Calculated properties

Calculations on InCl [Cmcm] with MACE-MPA-0 (machine-learned potential) yield a lowest ω_opt(Γ) (< 0 if imaginary) of 19.73 cm-1.